compound, space group, functional, net moment [μB per atom]
Ca2Pd2Cd intermetallic, #71, r2SCAN+rVV10, 0.00
Zr2Pt intermetallic, #140, r²SCAN, 0.00
monoclinic RhBi2, -, r²SCAN, 0.00
InGaS3, R3m, r2SCAN+rVV10, 0.00
AlSb, F-43m, r2SCAN+rVV10, 0.00
HfNiSiH, #187, GGA-PBEsol, 0.00
titanium carbide (Ti3C2), #71, GGA-PBEsol, 0.00
PbSbO2I, #107, optB86b-vdW, 0.00
CuGaGe2P4, #25, HSE, 0.00
Na2ZnSiS4, #5, r²SCAN, 0.00
ThNi4Ge12, Im-3, r²SCAN, 0.00
Mg2Ir3Sn intermetallic, #194, r²SCAN, 0.00
gold scandium indium oxide (Au3Sc2InO6), #193, r2SCAN+rVV10, 0.00
Zr2MoCd intermetallic, #123, r2SCAN+rVV10, 0.00
YGa2 intermetallic, #191, r²SCAN, 0.00
Na3O(NO2), #38, r²SCAN, 0.00
yttrium nickel silicide (YNiSi3), #65, r2SCAN+rVV10, 0.00
strontium palladium germanide (SrPd2Ge), #194, r²SCAN, 0.00
TiAu2 intermetallic, #139, r²SCAN, 0.00
elpasolite Cs2NaLaI6, -, r²SCAN, 0.00
scandium hafnium silicide (Sc2Hf3Si3), #193, r²SCAN, 0.00
thallium indium fluoride (TlInF6), #148, r2SCAN+rVV10, 0.00
Ba3PI3, Pm-3m, r2SCAN+rVV10, 0.00
Lu2OSI2, #11, r2SCAN+D4, 0.00
Sr3SnBr4F4, #99, r2SCAN+rVV10, 0.00
ZrI2 (zirconium diiodide), #194, HSE06+D3, 0.00
cesium rubidium bromide (CsRbBr6), #11, r²SCAN, 0.00
K6PdTe2, P-62m, r²SCAN, 0.00
Li2BiInS4, C2/c, r²SCAN, 0.00
zirconium nitride (Zr2N), #141, r²SCAN, 0.00
Li2GeSeS2, #36, r2SCAN+rVV10, 0.00
lithium cobalt rhodium sulfide (Li2CoRhS4), #10, r²SCAN, 0.00